formula & method & remark & energy of the triplet relative to the singlet [kJ/mol] \\
\hline
gaseous RhH(O)(CO)3 & PBE0-D3(BJ)//ωB97X-D3(BJ) & a species has a lower, rearranged form & 40.2 \\
gaseous Pt(NH2)4F2 & r²SCAN-D4//ωB97X-D3(BJ) & spin-contaminated & 24.6 \\